Computed values

Task: estimate the HSE06 result for the (001) surface of Au2Ag3 in C2/m, #12 (9.1-Å-thick slab) (remark: doubtful: it includes the strain energy of another functional's geometry).
Answer: surface energy 0.98 J/m²